{"compound": "Mg2P", "space_group": "Fm-3m", "method": "DFT (PBEsol)", "formation energy [eV/atom]": -0.3}